Computed values

* 2H-WSe2 (P63/mmc), As on Se's site: HSE06 (remark: not checked against measurements) most positive stable charge 0.00 e, lowest stable net charge -1 e
* rhombohedral GeTe, Gd atom occupying a Ge lattice site: DD-RSH-CAM (remark: this method missed its lab check) most positive stable charge 1 e, lowest stable net charge 0.00 e
* monoclinic ZrO2 (P21/c), interstitial B: r2SCAN with HSE06 band edges (remark: a lower state may be missing; a further charge may be stable) most positive stable charge 3 e, lowest stable net charge -1 e
* YAl3N4 (Cm), Na on Al's site, an ordered alloy, on the 2a site with 4 N neighbours at a mean 1.95 Å: r2SCAN with HSE06 band edges (remark: a further charge may be stable) most positive stable charge 0.00 e, lowest stable net charge -2 e
* indium gallium zinc oxide (R3m, #160), arsenic interstitial (As_i): r2SCAN with HSE06 band edges (remark: a lower state may be missing; the guest may have taken a host atom's site) most positive stable charge 5 e
* 2H-molybdenum diselenide, molybdenum-site titanium (Ti_Mo): HSE06 (remark: a lower state may be missing; this method missed its lab check) most positive stable charge 0.00 e
* ordered Sc0.125Al0.875N (Cm, #8), cobalt interstitial (Co_i), chemically ordered alloy: HSE06 (remark: a lower state may be missing; a further charge may be stable; this method missed its lab check) most positive stable charge 3 e, lowest stable net charge -1 e
* rutile (titanium dioxide), titanium-site barium (Ba_Ti): r2SCAN with HSE06 band edges (remark: a further charge may be stable) most positive stable charge 0.00 e, lowest stable net charge -2 e
* B-Ta2O5 (C2/c), interstitial Fe: DD-RSH-CAM (remark: a lower state may be missing; a further charge may be stable; the carriers may be the host's own; a charge may not be stable; this method missed its lab check) most positive stable charge 6 e
* 4H-SiC (P63mc), interstitial Ta: HSE06 (remark: a lower state may be missing; a charge may not be stable; this method missed its lab check) most positive stable charge 4 e
* GaAl7N8 (Cm), Y on Al's site, an ordered alloy, on the 2a site with 4 N neighbours at a mean 1.90 Å: DD-RSH-CAM (remark: a further charge may be stable) most positive stable charge 1 e, lowest stable net charge 0.00 e
* zinc-blende InAs (F-43m), interstitial Pd: HSE06 (remark: a lower state may be missing; a further charge may be stable; a charge may not be stable; this method missed its lab check) most positive stable charge 1 e, lowest stable net charge 0.00 e
* 3R-MoS2 (R3m), interstitial Ni: HSE06 (remark: a lower state may be missing; a further charge may be stable; this method missed its lab check) most positive stable charge 1 e, lowest stable net charge 0.00 e
* hexagonal boron nitride, nitrogen-site sulfur (S_N): DD-RSH-CAM (remark: this method missed its lab check) most positive stable charge 1 e, lowest stable net charge -1 e
* tungsten trioxide (P21/c, #14), oxygen-site boron (B_O), occupying 4e with 2 W neighbours at an average 1.91 Å: r2SCAN with HSE06 band edges (remark: a lower state may be missing; a further charge may be stable) most positive stable charge 5 e, lowest stable net charge 4 e
* ordered GeSe0.75S0.25 (P-1, #2), boron interstitial (B_i), chemically ordered alloy: r2SCAN+rVV10 with HSE06 band edges (remark: a lower state may be missing; a charge may not be stable) most positive stable charge 3 e